DFT results

## ZnSb2 (space group P41212), temperature: 600, carriers: electrons, doping: 19
strained cells' stresses (r2SCAN+rVV10) results
longitudinal modulus, as AMSET was given it: 80 GPa

## HgTe6 (space group No. 5)
strained cells' stresses (r2SCAN+rVV10) results
longitudinal modulus, as AMSET was given it: 43 GPa

## Ca4SbBr5 (space group Cmmm), temperature: 300, bands: hse06, carriers: holes, doping: 19
strained cells' stresses (r2SCAN+rVV10) results
longitudinal modulus, as AMSET was given it: 49 GPa

## GaSbO4 (space group No. 109), temperature: 300, bands: hse06, carriers: electrons, doping: 19
strained cells' stresses (r2SCAN) results
longitudinal modulus, as AMSET was given it: 362 GPa

## PbSn2GeTe4 (space group No. 8), temperature: 600, bands: hse06, carriers: holes, doping: 19
strained cells' stresses (r2SCAN+rVV10) results
longitudinal modulus, as AMSET was given it: 64 GPa

## Cs2Pd3PtSe6 (space group No. 166), temperature: 300, carriers: electrons, doping: 19
strained cells' stresses (r2SCAN+rVV10) results
longitudinal modulus, as AMSET was given it: 51 GPa

## HgTe4 (space group No. 152), temperature: 300, bands: hse06, carriers: electrons, doping: 19
strained cells' stresses (r2SCAN+rVV10) results
longitudinal modulus, as AMSET was given it: 44 GPa

## TlCuS (space group No. 129), temperature: 900, bands: hse06, carriers: electrons, doping: 19
strained cells' stresses (r2SCAN) results
longitudinal modulus, as AMSET was given it: 39 GPa